WHfLi2N4 (Pc); r2SCAN, for one domain at 0 K; absolute value of the piezoelectric charge constant d33 along the c axis: 22.5 pC/N
PtZnO2 (P-4m2), (102) surface plane; r2SCAN; E_surf: 1.38 J m⁻²
AlNd3S6 (Cmc21); HSEsol, of the electrons alone, at long wavelengths; refractive index anisotropy (Δn): 0.049; optical index n: 2.372
D019 InTi3 (P63/mmc), (10-10) surface plane; PBEsol; E_surf: 1.85 J m⁻²